Simulation summary

compound  symmetry  case  lab value  theory  remark  result
B2 CoFe  Pm-3m  (110) surface, 9.9 Å film  -  SevenNet-0 (machine-learned potential)  -  surface energy γ 2.0 J/m^2
(010)-oriented monoclinic Ge₂N₄Sn surface  P2₁/m  8.1 Å film  -  SevenNet-l3i5 (machine-learned potential)  -  surface energy γ 1.6 J/m^2
monoclinic As₅Nb₆P  C2  Ge replacing As (site 1 of 3), 1 in 15  -  PBE  doubtful: it includes the strain energy of another functional's geometry  substitution energy E_sub 0.9 eV
(112̄0)-oriented α-GeTe surface  R3m  12.7 Å film  -  LDA  -  surface energy γ 0.4 J/m^2
rhombohedral CdCl₂  R3̄m  sheet, 3 layers  -  PBE+D3(BJ)  -  effective mass of electrons 0.39 m0
1T-NbS₂  P3̄m1  P replacing S, under +1% of biaxial strain in the (0001) plane, 1 in 18  -  LDA  -  density of states within about 0.4 eV of the Fermi energy 0.518 states/eV per atom
(101̄1)-oriented rhombohedral AgGeLi₂ surface  R3̄m  7.7 Å film  -  rev-vdW-DF2  -  density of states at the Fermi level 0.261 states/eV per atom
WReS4  Cm  sheet, 1 layer  -  PBEsol  doubtful: it includes the strain energy of another functional's geometry  formation energy per atom -0.7 eV per atom
(110)-oriented monoclinic BrCaCl surface  P2/m  7.1 Å film  -  r2SCAN  -  E_vac − E_VBM 7.3 eV
hexagonal CoGe₂Mn  P6/mmm  -  -  PBEsol  -  density of states within about 0.4 eV of the Fermi energy 0.673 states/eV per atom; spin polarization P close to the Fermi level 11.30 %; largest local magnetic moment (spin contribution) 1.734 μB
(110)-oriented tetragonal CuZr₂ surface  -  11.3 Å film  -  LDA  -  work function Φ 4.2 eV
Sc5AlN6  C2/m  C substituting for N (next to 6 Sc), 1 in 12  -  PBE+D2  doubtful: it includes the strain energy of another functional's geometry  substitution energy E_sub 4.0 eV
monoclinic Al₂CoNi  P2₁  -  -  PBEsol  -  lattice parameter a 4.563 Å; b 4.558 Å; cell length c 4.569 Å; ρ_calc 5.996 g/cm³; average nearest-neighbour interatomic distance 2.380 Å; lattice angle β of the conventional cell 90.21 deg
(110)-oriented orthorhombic LaOS surface  Cmce  5.4 Å film  -  HSE06@PBE  -  EA 1.4 eV
(110)-oriented tetragonal ordered InP₀.₅As₀.₅ surface  I4̄2d  4.2 Å film  -  LDA  -  EA 3.7 eV
CuSe2  Pnnm  (100) surface, 7.6 Å film  -  r2SCAN  -  density of states within about 0.2 eV of the Fermi energy 0.624 states/eV per atom
(110)-oriented cubic Cs₂H₆Pt surface  Fm3̄m  9.4 Å film  -  PBEsol  -  surface energy γ 0.2 J/m^2
rhombohedral AlN₅Sc₂Y₂  R3m  S replacing N (next to 6 Y), 1 in 15  -  r2SCAN  doubtful: it includes the strain energy of another functional's geometry  substitution energy E_sub 1.3 eV
monoclinic InN₇Sc₆  C2/m  neutral vacant Sc site (site 3 of 3), 42-atom cell  -  PBEsol  -  mean radial shift ⟨Δr⟩ of the defect's first neighbours (negative if inward) 0.146 Å; maximum host-atom displacement 0.154 Å
trigonal ordered In₀.₅Ga₀.₅Sb  P3m1  -  -  PBE  -  atomic volume 33 Å3/atom
tetragonal ClOY  P4/nmm  S replacing Cl, under -1.5% of biaxial strain in the (001) plane, 1 in 8  -  revTPSS  -  total spin moment per cell 1 μB; largest local magnetic moment (spin contribution) 0.432 μB
trigonal Ga₃InSSe₃  P3m1  neutral S interstitial, 32-atom cell  -  HSE06@PBE  -  calculated widest DOS gap near the Fermi level EF 1.222 eV; calculated energy of the lowest unoccupied state relative to the highest occupied state 1.222 eV
AlN  -  -  band gap 6.2 eV (wurtzite, 298 K)  PBE0@PBE  -  calculated Eg 6.2 eV
(010)-oriented monoclinic Ge₂N₄Si surface  P2₁/m  4.5 Å film  -  HSE06@PBE  -  E_vac − E_VBM 6.8 eV